First-principles data

Calculations on BaMnRuP₂ [I4̄m2, tetragonal] with SevenNet-l3i5 (machine-learned potential) (remark: without LO-TO splitting) yield an ω_max(Γ) of 391 1/cm.
Calculations on ZrIrCuAl [F-43m] with DFT-PBEsol (remark: without LO-TO splitting) yield an ω_max(Γ) of 267 1/cm.
Calculations on CaCuAl [I4/mmm, tetragonal] with DFT-PBEsol (remark: without LO-TO splitting) yield an ω_max(Γ) of 344 1/cm.
Calculations on SrLa4Te5 [I4/mmm] with MACE-MPA-0 (machine-learned potential) (remark: without LO-TO splitting) yield an ω_max(Γ) of 142 1/cm.